compound  symmetry  system  method  result
HfSiO4  I41/amd  B on Si's site next to La on Hf's site, charge 0, Cs symmetry, atom: the defect's B, with 4 O as neighbours  r2SCAN  Einstein frequency along the stiffest axis (all other atoms fixed) 1036 cm⁻¹; single-atom vibrational frequency along the axis of intermediate stiffness with all other atoms frozen 979 cm⁻¹; Einstein wavenumber along the softest principal axis (all other atoms fixed) 520 cm⁻¹
cubic GaP  -  Mg-N pair (MgGa–NP), charge -1, C3v symmetry, atom: the defect's N, with 3 Ga and 1 Mg as neighbours  r2SCAN  Einstein frequency along the stiffest axis (all other atoms fixed) 502 cm⁻¹; single-atom vibrational frequency along the axis of intermediate stiffness with all other atoms frozen 501 cm⁻¹; Einstein wavenumber along the softest principal axis (all other atoms fixed) 465 cm⁻¹
w-AlN  -  Be substituting for Al (BeAl), charge 0, C3v symmetry, atom: the defect's Be, with 3 N as neighbours  PBEsol at r2SCAN's lattice  Einstein frequency along the stiffest axis (all other atoms fixed) 624 cm⁻¹
beta-Ga2O3  No. 12  Be-S pair (BeGa–SO), charge +1, at a 4-fold site of Ga and a 3-fold site of O, C1 symmetry, atom: the defect's Be, with 3 O and 1 S as neighbours  r2SCAN  Einstein frequency along the stiffest axis (all other atoms fixed) 734 cm⁻¹; single-atom vibrational frequency along the axis of intermediate stiffness with all other atoms frozen 659 cm⁻¹; Einstein wavenumber along the softest principal axis (all other atoms fixed) 542 cm⁻¹
α-Al2O3  -  P substituting for Al (PAl), charge -1, C3 symmetry, atom: the defect's P, with 3 O as neighbours  r2SCAN  Einstein frequency along the stiffest axis (all other atoms fixed) 330 cm⁻¹; single-atom vibrational frequency along the axis of intermediate stiffness with all other atoms frozen 330 cm⁻¹; Einstein wavenumber along the softest principal axis (all other atoms fixed) 284 cm⁻¹
3C-SiC  No. 216  B-N pair (BSi–NC), 3C polytype, charge 0, C3v symmetry, atom: the defect's B, with 3 C as neighbours  HSE06 at r2SCAN's lattice  Einstein frequency along the stiffest axis (all other atoms fixed) 749 cm⁻¹
zinc-blende GaAs  F-43m  Ga on As's site next to S on As's site, charge -1, Cs symmetry, atom: the defect's S, with 4 Ga as neighbours  RPBE at r2SCAN's lattice  highest single-atom vibrational wavenumber in a 64-site cell with one k-point and all other atoms frozen 254 cm⁻¹
monoclinic ZrO2  No. 14  N-Ta pair (NO–TaZr), charge -1, at a 4-fold site of O, C1 symmetry, atom: the defect's N, with 1 Ta, 3 Zr and 1 O as neighbours  RPBE at r2SCAN's lattice  Einstein frequency along the stiffest axis (all other atoms fixed) 631 cm⁻¹